Computed values

* In2O3 in non-crystalline form, reaction In-O + CH3OH → In-OCH3 + H-O of one molecule with one In-O bond, at one representative 2.16 Å In–O bond, attacked In coordinated by 6 O, leaving O by 4 In at 100°, 110° and 127° to that bond: r²SCAN+rVV10 (remark: this method missed its lab check on reaction energies; a learned potential made the glass; other bonds change too; the search is unsure in glasses with a metal; the molecule falls apart with no barrier; includes a lasting rearrangement of the glass) ΔE_r with respect to the isolated gas molecule and the empty glass host (exothermic if < 0) 3.04 eV
* N2H4* → NH2NH* + H* on Mo(110) already carrying 12.5 × 10¹⁴ CO/cm², cell cross-section 1.12 nm^2: rev-vdW-DF2 (remark: not checked against measurements) surface reaction energy ΔE, each adsorbate in its own cell -0.66 eV
* pristine GaAs(110), etch step ClF3(g) → ClF (on 1 As) + 2 F (each on 1 Ga) (ClF3 breaking its Cl-F bond), supercell cross-section 1.35 nm²: r²SCAN+rVV10 (remark: not checked against measurements; a lower product lies off this path) E_rxn (product minus isolated reactants) -4.11 eV
* loss of one H atom from adsorbed CH3C(CH)(CH3)NH2 to the W(110) surface, leaving CH3C(C)(CH3)NH2* and H*: optB88-vdW//rev-vdW-DF2 (remark: not checked against measurements) surface reaction energy ΔE, each adsorbate in its own cell -0.69 eV
* Hf2Si2O5N2 in non-crystalline form, reaction Si-O + HCl → Si-Cl + H-O of one molecule with one Si-O bond, lowest among the bonds of this kind examined: r²SCAN+rVV10 (remark: this method missed its lab check on reaction energies; a learned potential made the glass; the search is unsure in glasses with a metal; the attacked bond doesn't fully break) ΔE_r with respect to the isolated gas molecule and the empty glass host (exothermic if < 0) -0.20 eV
* reaction Ni(tmeda)Cl2* → Ni(tmeda)Cl* + Cl* on Ni/Si-terminated NiSi(010) (axes b < a < c), tmeda: tetramethylethylenediamine: optB88-vdW//rev-vdW-DF2 (remark: this method puts whole depositions too far uphill) surface reaction energy ΔE, each adsorbate in its own cell -0.71 eV
* hydroxylated anatase TiO2(001) (4.7 terminal OH nm⁻²), reaction O-H* + SiH2Cl2 → O-SiH2Cl* + HCl (first ligand exchange), periodic surface cell, 1.28 nm²: ωB97M-V//r²SCAN+rVV10 (remark: not checked against measurements; other bonds change too) E(separated products) − E(separated reactants) 0.11 eV
* N2O* → N2* + O* step on an Ru(0001) slab with 1.9 chd per nm² already adsorbed, 1.59 nm² cell, chd: 1,3-cyclohexadiene: RPBE//rev-vdW-DF2 (remark: not checked against measurements) surface reaction energy ΔE, each adsorbate in its own cell -2.77 eV
* reaction SiH3CH3* → CH3* + SiH3* on Si-terminated IrSi(011) (axes b < a < c) precovered with 4.4 PF3 per nm², cell cross-section 1.57 nm^2: RPBE//rev-vdW-DF2 (remark: not checked against measurements; an adsorbed state may be short-lived) surface reaction energy ΔE, each adsorbate in its own cell 0.54 eV
* fluorinated rutile SnO2(110), with 9.3 F per nm², ligand transfer F* + AlCl(CH3)2 → Cl* + AlF(CH3)2, which hands Cl to a top Sn atom (originally bonded to 5 O and 1 F), 1.29 nm² cell: HSE06-D3(BJ)//r²SCAN+rVV10 (remark: not checked against measurements; other bonds change too; sensitive to the slab's thickness) energy of reaction between the separated reactants and the separated products -0.53 eV
* α-cristobalite SiO2(101) with 4.9 single silanols per nm², etch step (*NH)3SiF + HF(g) + HF(g) → (*NH)2SiF2 + *NH2 + HF(g) (HF breaking the Si-N back bond, with a second HF as the proton's relay; NH in place of three of the site's O neighbours), 1.63 nm² cell: HSE06-D3(BJ)//r²SCAN+rVV10 (remark: not checked against measurements) energy of reaction between the separated reactants and the separated products -0.37 eV, lowest reaction energy found among the sites, separated reactants to separated products -0.58 eV, energy of reaction from the isolated reactants to the adsorbed products, without desorption -0.88 eV
* GeSe2 in non-crystalline form, reaction Se-Se + HCl → Se-Cl + H-Se of one molecule with one Se-Se bond, at one 2.44 Å bond picked as typical, with the attacked Se bonded to 1 Ge and 1 Se, and the leaving Se to 1 Ge and 1 Se at an angle of 93° to the bond: rev-vdW-DF2 on r²SCAN+rVV10 geometries (remark: the same calculation in r2SCAN+rVV10 missed its lab check on reaction energies; a learned potential made the glass) ΔE_r with respect to the isolated gas molecule and the empty glass host (exothermic if < 0) 0.68 eV